{"formula": "LiCaCoF6", "sg": "P-31c", "xc": "r²SCAN", "mass density [g/cm^3]": 3.47, "energy relative to competing phases [meV atom⁻¹]": -4, "atomisation energy per atom [eV/atom]": 4.62}
{"formula": "ZrY2N3", "sg": "P-3m1", "xc": "r²SCAN", "mass density [g/cm^3]": 6.33, "energy relative to competing phases [meV atom⁻¹]": 6, "atomisation energy per atom [eV/atom]": 6.69, "D(E_F) [per eV per atom]": 0.18}
{"formula": "defect chalcopyrite magnesium gallium selenide", "xc": "r2SCAN+rVV10", "mass density [g/cm^3]": 4.53, "energy relative to competing phases [meV atom⁻¹]": -8, "atomisation energy per atom [eV/atom]": 3.59}
{"formula": "Li6CuGa2", "sg": "R-3m", "xc": "r²SCAN", "mass density [g/cm^3]": 3.12, "energy relative to competing phases [meV atom⁻¹]": 26, "atomisation energy per atom [eV/atom]": 2.31, "D(E_F) [per eV per atom]": 0.36}